Computed values

With PET-MAD-S 1.6 (machine-learned potential), we obtain for PbGe₂ [I4₁/amd] a bulk modulus of 51 GPa.

With hybrid DFT (HSE06), we obtain for Sc₃PS₂ [Immm] a bulk modulus of 105 GPa.

Calculations on Al₂CaTe₄ [I422] with DFT (r2SCAN) yield a bulk modulus of 29 GPa.

With SevenNet-0 (machine-learned potential), we obtain for PbZnAg₂Te₄ [I4̄] a bulk modulus of 34 GPa.

Calculations on Nb₂TaSi₂ [P4/mbm] with PET-MAD-S 1.6 (machine-learned potential) yield a bulk modulus of 173 GPa.

With DFT (PBEsol), we obtain for Ca4MgZnO6 [C2/m] a bulk modulus of 129 GPa.

With MACE-MPA-0 (machine-learned potential), we obtain for Cs2Na2SeIBr [I4mm] a bulk modulus of 8 GPa.

With MACE-MPA-0 (machine-learned potential), we obtain for In₃Ni₂CuMg₃ [P6̄2m] a bulk modulus of 67 GPa.

With PET-MAD-S 1.6 (machine-learned potential), we obtain for Zn₃Cd₂S₄Se [I4̄m2] a bulk modulus of 66 GPa.

Calculations on CaSr₂Te₃ [P3̄m1] with PET-OMAD-S (machine-learned potential) yield a bulk modulus of 36 GPa.

Calculations on PdZnAgCu [P4mm] with PET-OMAD-S (machine-learned potential) yield a bulk modulus of 138 GPa.

With PET-OMat-S (machine-learned potential), we obtain for ScNi4Sb [F-43m] a bulk modulus of 139 GPa.